Computed values

[r²SCAN+rVV10//rev-vdW-DF2] the reaction N2H4* + O* → NH2NH* + OH* on Ru(0001) precovered with 9.8 O per nm², 1.02 nm² cell (remark: the same calculation in rev-vdW-DF2 missed its lab check on clean surfaces' barriers; the layer rearranges into a higher form than its reference, and a lower one may exist): activation barrier from the separately adsorbed reactants = 0.71 eV, reverse activation barrier from the separately adsorbed products = 0.96 eV, energy of the transition state less that on the clean surface, both relative to the gas = 0.74 eV
[rev-vdW-DF2] reaction RhCp(CO)2* + O* → Rh(CO)2* + cyclo[CH(O)CHCHCHCH]* on Rh(111) precovered with 10.2 O per nm², 1.57 nm² of surface per periodic cell (remark: this method missed its lab check on clean surfaces' barriers; the barrier may be far too high, as the path may not begin at the reactant's lowest pose; the layer rearranges into a higher form than its reference, and a lower one may exist; the barrier may be too low, as DFT didn't follow the whole path; only an estimate, as no saddle converged): activation barrier from the separately adsorbed reactants = 3.13 eV
[rev-vdW-DF2] elementary step CHCC(C)CHCHC* + O* → CCHCHC(C)CC* + OH* on Ir(211) (remark: this method missed its lab check): activation barrier from the separately adsorbed reactants = 1.63 eV
[optB88-vdW//rev-vdW-DF2] elementary step MoO2I2* + B* → MoO2I* + BI* on Mo(321) (remark: the same calculation in rev-vdW-DF2 missed its lab check; only an estimate, as no saddle converged; the top lies below the separated reactants or products): activation barrier from the separately adsorbed reactants = 0.43 eV